PBEsol+D3(BJ) predicts that the (100) face of tetragonal U2W (No. 139) (5.1 Å film) has a work function of 3.3 eV.
BEEF-vdW predicts that the (100) face of tetragonal FePtNi2 (No. 139) (5.5 Å film) (remark: doubtful: it includes the strain energy of another functional's geometry) has a surface energy of 2.1 J/m2.